When H at the Ir(111)/TiN(111) coincidence interface with Ti-terminated TiN (one solute per 1.02 nm² of interface, lattice-matched at 16:13 surface cells with a 13.9° twist, mismatch strain of 0.8% and 0.8% taken up by TiN) is calculated with GGA-PBEsol (remark: not checked against measurements; an idealized interface, with no sites tried inside the TiN), the min E_seg vs. interstitial solute in bulk Ir (E_seg < 0: segregation favored) is -0.76 eV.
We ran r²SCAN on H at the Ir/SiO2 coincidence phase boundary, (111) plane of Ir against the O-terminated (0001) plane of α-quartz SiO2 (energetically preferred interstitial site, solute coverage of one atom per 0.83 nm², surface unit cells matched 13:4, relative rotation 13.9°, -0.4% and -0.4% strain on SiO2) (remark: not checked against measurements; an idealized interface, with no sites tried inside the SiO2; the partner has distorted) and found that its solute trapping energy relative to an interstitial site in bulk Ir, negative if trapped is -2.37 eV.
We ran RPBE on N at the Σ7 (321)[-111] symmetric tilt grain boundary in fcc Ir (one solute atom per 0.83 nm²) (remark: the same calculation in r2SCAN missed its lab check) and found that its min E_seg vs. interstitial solute in bulk Ir (E_seg < 0: segregation favored) is -1.00 eV.
When B at the coincidence interface of Ir(111) with β-Si3N4(0001) (one solute atom per 1.60 nm², matched at 25:3 surface cells, rotated by 30°, Si3N4 strained by 3.2% and 3.2%) is calculated with r²SCAN (remark: not checked against measurements; an idealized interface, with no sites tried inside the Si3N4), the min E_seg vs. interstitial solute in bulk Ir (E_seg < 0: segregation favored) is -2.64 eV.
We ran r²SCAN on carbon at the coincidence-lattice interface of iridium (111) with the nitrogen-terminated (0001) face of WC-type TaN (Ir replaced by a solute atom 0.5 Å from the interface, coverage one solute per 1.02 nm², 16 and 13 surface cells matched, relative rotation 13.9°, TaN strained 2.7% and 2.7%) (remark: not checked against measurements; an idealized interface, with no sites tried inside the TaN; the solute relaxes over 1 Å off that site) and found that its solute trapping energy relative to an interstitial site in bulk Ir, negative if trapped is -1.46 eV.